{"formula": "ligand redistribution InH(CH3)2(g) + AlH3(g) → InH2(CH3)(g) + AlH2(CH3)(g)", "xc": "ωB97X-D3(BJ)", "molar reaction entropy Δ_rS at T = 298 K and p = 1 bar [J/(mol K)]": 20.7, "ΣZPE(products) − ΣZPE(reactants) [kJ/mol]": -0.3}
{"formula": "hydrolytic Ge–O bond scission of GeH3-OH by H3O⁺ in aqueous acid", "case": "3 further explicit waters, etchant at 1 mol/L, associative path", "xc": "PBE0-D3(BJ)/SMD//B3LYP-D4", "remark": "this method missed its lab check", "Gibbs free energy barrier at 25 °C (largest rise from the reactants or any preceding minimum) [kJ/mol]": 32.1, "decadic logarithm of the Eyring–Polanyi rate per bond in s⁻¹ at 25 °C with etchant at 1 mol dm⁻³": 7.2}
{"formula": "SiH3SiH2 adsorbed on Si-terminated TaSi2(10-12) precovered with 7.9 Br per nm²", "case": "1.53 nm² cell", "xc": "rev-vdW-DF2", "remark": "this method missed its lab check on clean surfaces; the surface itself rearranges; an adsorbed state may be short-lived; the layer has a lower arrangement that the search missed; may include a further rebuilding of the surface; the clean surface was searched harder than the layer", "change in adsorption energy relative to the clean surface (positive = weaker binding) [eV]": 1.99}
{"formula": "WS2 (2H polytype, P63/mmc) containing 3.7×10²⁰ Se atoms per cm³ on 1% of its S lattice sites", "case": "bulk layered crystal, periodic array of neutral dopants, at the undoped r2SCAN+rVV10 lattice, no spin-orbit coupling", "xc": "r²SCAN on r²SCAN+rVV10 geometries", "remark": "not checked against measurements", "VBM shift upon doping, with host-core alignment [eV]": -0.001, "Bloch spectral weight of the VB edge [%]": 100, "Se character of the VBM [%]": 0.2, "energy shift of the bottom of the conduction band on doping, with the cores of the host atoms lined up [eV]": -0.005, "remaining spectral weight at the bottom of the conduction band [%]": 100, "selenium character of the conduction band edge [%]": 0.4}
{"formula": "(111) face of bare palladium", "case": "ordered monolayer of the phosphonic acid C10H6F17O3P (R-PO(OH)2 → RPO3H* + ½ H2, R = 1H,1H,2H,2H-perfluorodecyl), 2.54 molecules per nm², 1 per cell", "xc": "r²SCAN+rVV10 on rev-vdW-DF2 geometries", "remark": "not checked against measurements; r2SCAN+rVV10's magnetism here may be an artefact; without spin, though the layer may be magnetic", "ΔE_rxn per molecule (vs uncoated surface + gas, negative if favourable) [eV]": -1.98}
{"formula": "amorphous indium gallium zinc oxide with an atomic ratio of In:Ga:Zn = 2:1:1", "case": "O atom (bonded to 3 In and 1 Ga; 3.79 Å from the defect) at interstitial H (charge +1; as a hydroxyl; nearest metals In at 2.5 Å, In at 2.5 Å, Ga at 2.5 Å, Ga at 2.5 Å and In at 2.9 Å)", "xc": "LAK on r²SCAN geometries", "remark": "such values missed their lab check; a learned potential made the glass", "C_Q(¹⁷O) [MHz]": 2.62}
{"formula": "(111) face of bare rhodium", "case": "ordered monolayer of the phosphonic acid C10H6F17O3P (R-PO(OH)2 → RPO3H* + ½ H2, R = 1H,1H,2H,2H-perfluorodecyl)", "xc": "optB88-vdW on rev-vdW-DF2 geometries", "remark": "not checked against measurements; a small difference, which magnifies errors", "differential reaction energy per molecule from 2.30 to 2.68 molecules/nm² (negative = favorable) [eV]": -3.7, "differential reaction energy per molecule from 2.68 to 3.22 molecules/nm² (negative = favorable) [eV]": -3.1}
{"formula": "migration of the complex of substitutional Mg and a vacancy on Ni sites along the Σ3 (111) symmetric tilt grain boundary about [1-10] in CsCl-structured NiAl", "xc": "DFT-r2SCAN", "remark": "not checked against measurements", "defect segregation energy with respect to bulk NiAl (negative = bound) [eV]": -0.75}
{"formula": "α-aluminium oxide", "sg": "R-3c", "case": "Cr_Al, charge +1, spin 1, about C1 symmetry, nucleus: Cr with 6 O at 1.84 to 1.96 Å, part of the defect and with the most spin", "xc": "r²SCAN on HSE06 geometries", "remark": "not checked against measurements", "⁵³Cr quadrupolar coupling constant C_Q [MHz]": -34.0}
{"formula": "gaseous InCp", "case": "name: (cyclopentadienyl)indium", "xc": "binary-encounter-Bethe (BEB) theory on G0W0 levels//ωB97X-D3(BJ)", "remark": "not checked against measurements", "total electron-impact ionization cross section at 10 eV [Å²]": 0.828, "total electron-impact ionization cross section at 12 eV [Å²]": 2.06, "total electron-impact ionization cross section at 15 eV [Å²]": 4.13, "total electron-impact ionization cross section at 20 eV [Å²]": 7.60, "total electron-impact ionization cross section at 30 eV [Å²]": 12.5, "total electron-impact ionization cross section at 50 eV [Å²]": 16.3}
{"formula": "Mo3Si (trimolybdenum silicide)", "sg": "Pm-3n", "case": "W_Si", "xc": "PBEsol on r²SCAN geometries", "remark": "not checked against measurements", "solution energy of W relative to bulk W and bulk Si [eV]": 2.48}
{"formula": "amorphous In-Ga-Zn oxide (In:Ga:Zn = 1:3:6)", "case": "Zn atom (bonded to 4 O; to 5 O without the defect; 3.43 Å from the defect) at an O vacancy (charge +2; the missing O was bonded to 1 Ga and 3 Zn; nearest metals Zn at 2.2 Å, Ga at 2.3 Å, Zn at 2.5 Å, Zn at 2.6 Å and Ga at 3.1 Å)", "xc": "DFT-r2SCAN", "remark": "not checked against measurements; a learned potential made the glass; includes a lasting rearrangement of the glass; without the cell's charged background, about 0.2 eV higher per unit of positive charge; with the core hole its sign may differ", "Zn 1s BE shift (initial state only) vs. mean Zn BE of the defect-free film [eV]": 0.25, "initial-state ΔBE(Zn 1s) vs. the same atom without the defect [eV]": 0.08}
{"formula": "the third transition state in the aqueous oxidation of the Si-Si bond of SiF3-SiF3 (a cluster model of silicon) by H2O2", "case": "3 further explicit waters, etchant at 1 mol/L, multistep oxidation; at this point: H transfer", "xc": "ωB97M-V/SMD//B3LYP-D4", "Si-Si Wiberg bond order (bond to the leaving group)": 0.80, "IAO charge on the central Si atom [e]": 1.64, "IAO atomic charge on the departing Si atom [e]": 1.55}
{"formula": "near-interface C_O plus H in an a-Al2O3/a-InGaZn4O7 stack", "case": "1.9 Å into the amorphous InGaZn4O7 from interface 1", "xc": "HISS", "remark": "one site in one model; a metastable level in HSE06; the passivant doesn't stay bonded at the defect; includes a wider rearrangement of the stack; the same calculation in HSE06 missed its lab check", "thermodynamic transition level ε(+4/+3) relative to the valence band maximum of amorphous InGaZn4O7 [eV]": 1.88, "thermodynamic transition level ε(+1/0) relative to the valence band maximum of amorphous InGaZn4O7 [eV]": 2.05}
{"formula": "clean Si(100)-p(2×2) with buckled dimers", "case": "Si atom (in C8H21N2Si; bonded to H and 2 N, and to Si of the surface) of reacted SiH2(NHtBu)2 (split into C8H21N2Si (on Si) and H (on Si)), coverage 0.42 per nm²", "xc": "r²SCAN ΔSCF on r²SCAN+rVV10 geometries", "remark": "not checked against measurements; other products may be lower", "core-level Si 2p3/2 binding-energy shift (relative to Si bonded to 2 H and 2 N in gaseous SiH2(NHtBu)2) [eV]": -0.06, "initial-state part of the Si 2p3/2 shift (relative to Si bonded to 2 H and 2 N in gaseous SiH2(NHtBu)2) [eV]": 2.15, "final-state (screening) part of the Si 2p3/2 shift (relative to Si bonded to 2 H and 2 N in gaseous SiH2(NHtBu)2) [eV]": -2.21}
{"formula": "amorphous indium gallium zinc oxide with an atomic ratio of In:Ga:Zn = 3:1:1", "case": "Ga atom (bonded to 4 O; 2.87 Å from the defect) at interstitial H (charge -1; as H on metal; nearest metals In at 1.9 Å, In at 2.0 Å, Zn at 2.7 Å, Ga at 2.9 Å and In at 3.4 Å)", "xc": "DFT-r2SCAN", "remark": "not checked against measurements; a learned potential made the glass; usually not the lowest form at this charge; without the cell's charged background, about 0.2 eV higher per unit of positive charge; with the core hole its sign may differ", "Ga 1s BE shift (initial state only) vs. mean Ga BE of the defect-free film [eV]": 0.13, "initial-state ΔBE(Ga 1s) vs. the same atom without the defect [eV]": 0.22}